[PBEsol] MgO2Zn (Cm, no. 8), Cd replacing Mg (site 2 of 3), 1 out of 6: substitution energy E_sub = 3.54 eV
[SCAN] Al3As2Sb (Cm, no. 8), Ge replacing Al (next to 3 As and 1 Sb), 1 out of 15 (remark: doubtful: it includes the strain energy of another functional's geometry): substitution energy E_sub = 1.88 eV
[SevenNet-l3i5 (machine-learned potential)] 2H-silicon carbide, B replacing C, (0001)-oriented, in-plane biaxial strain of +1.5%, 1 of 18 sites doped: substitution energy E_sub = 1.58 eV
[r2SCAN] As2BaCu2 (I4/mmm, no. 139), Al replacing Cu, 1 out of 10: substitution energy E_sub = -0.84 eV